## In₃Mg₂Pd₄ (space group #164), (11-20) surface plane, 9.1 Å film
HSE06 hybrid DFT results
density of states within about 0.2 eV of the Fermi level: 0.329 states/eV per atom

## Ni₂Y₃Zn (space group #123), (101) surface plane, 12.9 Å film
r2SCAN meta-GGA results
work function: 3.48 eV